Computed values

AuPO4 [I-4] was studied in r2SCAN (remark: doubtful: two programs disagree under PBEsol), where its electron band mass equals 3.46 m₀.
BeZnSi2P4 [I-4, #82] was studied in HSE06, where its electron band mass equals 0.38 m₀.
Na4OBrI [I4mm, #107] was studied in r2SCAN, where its electron band mass equals 0.32 m₀.
Within PBEsol, ordered Mg0.25Cd0.25Zn0.5Se0.25S0.75 [Cm, #8] is found to have an electron band mass of 0.16 m₀.
Within r2SCAN, CaMgTe2 [R-3m, #166] is found to have an electron band mass of 0.35 m₀.
Within TASK, Rb2BaThTe4 [P2/m, #10] is found to have an electron band mass of 1.37 m₀.
Within r2SCAN, ordered Ba3Mg0.5Zn0.5S4 [R32, #155] is found to have an electron band mass of 0.90 m₀.
MgV2Te4 [C2/m, #12] was studied in HISS (remark: doubtful), where its electron band mass equals 0.22 m₀.